[LDA] Ga4N3Cl3, 2D slab: electron effective mass m* = 0.37 m₀
[LDA] LaLuY2O6 (Pm, No. 6): electron effective mass m* = 1.14 m₀
[GFN1-xTB (tight binding)] ordered Zr0.25Ti0.75O2 (C222, No. 21), under biaxial strain of -1.2% in the (100) plane (remark: doubtful): electron effective mass m* = 1.22 m₀
[PBE] LaYSc2O6 (I-42m, No. 121): electron effective mass m* = 1.02 m₀
[PBE+D3(BJ)] SrMg2Bi2 (P-3m1, No. 164): electron effective mass m* = 0.04 m₀
[mBJ] Sr2OCl2 (Cmmm), on the lattice of Ba2OCl2: electron effective mass m* = 1.05 m₀
[rSCAN] cubic SrHfO3 (Pm-3m, No. 221), at p = 3 GPa: electron effective mass m* = 0.47 m₀
[PBEsol] In3Ga2AlP6 (Cm, No. 8), -1% [100] uniaxial strain: electron effective mass m* = 0.12 m₀
[r2SCAN] Be2Zn3S4Se (R3m, No. 160), +2.4% [11-20] uniaxial strain, lateral dimensions fixed (remark: doubtful): electron effective mass m* = 0.24 m₀
[LDA] Sr2BiNbO6 (I4/m, No. 87), at p = 5 GPa: electron effective mass m* = 0.55 m₀
[r2SCAN+D3(BJ)] Y2ScInN4 (I-4m2), +4.5% biaxial strain in the (001) plane: electron effective mass m* = 0.40 m₀
[PBE] HfPtS2Se2 (Pm), +2.25% shear strain between [010] and [100]: electron effective mass m* = 0.50 m₀